At the DFT (r2SCAN) level, orthorhombic AgZn (space group Cmmm) shows a states at the Fermi level of 0.25 per eV per atom. At the r²SCAN+rVV10 level, orthorhombic Ca$_{4}$SbNTe (space group Cmcm) shows an energy above hull of 26 meV/atom, a cohesive energy of 4.18 eV/atom, a density of 3.90 g/cm³ and a formation energy with spin-orbit coupling of -1.473 eV/atom. At the DFT (r2SCAN) level, Gd2Rh2Pb (space group Cmmm) shows a volume of 22.8 Å³ per atom. According to DFT (r2SCAN), trigonal Sr$_{2}$NiSn$_{6}$ (space group P-3m1) has a reflectance (450 nm) of 61 %, a reflectance (550 nm) of 61 %, a reflectance (633 nm) of 63 % and a reflectance (650 nm) of 63 %. According to DFT (r2SCAN), anatase-type ZrO$_{2}$ (space group I4$_{1}$/amd) has a shear modulus of 39.5 GPa, a Young's modulus of 111 GPa, a Poisson ratio of 0.40, a density of 4.75 g/cm³, a hydrostatic bulk modulus of 183 GPa and a universal anisotropy index of 2.8. When ZrO2 (ZrO2 type, 7-coordinated, P21/c) is measured, the bulk modulus is 210 GPa. When ZrO2 (monoclinic, P21/c) is measured, the shear modulus is 96.3 GPa (polycrystal, 298 K) and the density is 5.82 g/cm³. When ZrO2 (phase not stated) is measured, the Young's modulus is 210 GPa (ceramic) and the Poisson's ratio is 0.31 (ceramic, sintered). At the r²SCAN+rVV10 level, sulvanite-type Cu$_{3}$VTe$_{4}$ (space group P-43m) shows a formation energy of -0.28 eV per atom. At the DFT (r2SCAN) level, tetragonal Eu$_{2}$Cu$_{6}$P$_{5}$ (space group I4/mmm) shows an absorption of a small sphere in water (400 to 700 nm) of 12 μm²/μm³ and an absorption of a small sphere in water (700 to 1350 nm) of 8.3 μm²/μm³. According to r²SCAN+rVV10 shifted to the HSE06 gap, orthorhombic GeSe (space group Imm2) has a calculated onset above band gap of 0.55 eV, an onset of direct absorption at 10 per μm of 2.20 eV, a direct absorption at 589 nm of 8.5 per μm and an efficiency of an ideal solar cell 0.5 μm thick by direct absorption of 17.2 %. At the r²SCAN+rVV10 level, the 237Np Mössbauer spectrum of monoclinic RbCoNpS$_{3}$ (space group P2$_{1}$/m) shows an isomer shift against NpAl2 (Np) of 6 mm/s. At the r²SCAN+rVV10 level, monoclinic Na$_{2}$In$_{2}$Se$_{3}$S (space group C2) shows a hole mass (at 11° from the normal to the bc plane) of 0.44 m_e, a hole mass (at 11° from c) of 1.3 m_e and a hole mass (along b) of 1.3 m_e. According to DFT (r2SCAN), cubic HfFePtAl (space group F-43m) has a mean Bader basin volume (Hf) of 12.4 Å³, a mean Bader basin volume (Fe) of 15.2 Å³, a mean Bader basin volume (Pt) of 25.7 Å³ and a mean Bader basin volume (Al) of 7.7 Å³. According to DFT (r2SCAN), hexagonal Mn$_{3}$Fe$_{3}$Ge$_{2}$ (space group P-6m2) has a resistivity times mean free path along worst axis of 22.3 ×10⁻¹⁶ Ω m² and a spin polarisation of current of 34 %. According to DFT (r2SCAN), orthorhombic Ag$_{2}$Au$_{6}$Sb (space group Cmmm) has a resistivity times mean free path along worst axis of 19.0 ×10⁻¹⁶ Ω m². At the DFT (r2SCAN) level, monoclinic Sr$_{3}$Au$_{4}$In$_{2}$ (space group C2/m) shows an absorption of a small sphere in water (400 to 700 nm) of 28 μm²/μm³ and an absorption of a small sphere in water (700 to 1350 nm) of 6.9 μm²/μm³. According to hybrid DFT (HSE06), tetragonal ordered Rb$_{0.75}$Na$_{0.25}$F (space group I4/mmm) has a calculated least direct gap of 7.48 eV and a calculated band gap with spin-orbit coupling of 7.44 eV. According to DFT (r2SCAN), orthorhombic Y$_{3}$Pd$_{2}$Ag (space group Cmmm) has a formation energy of -0.69 eV per atom.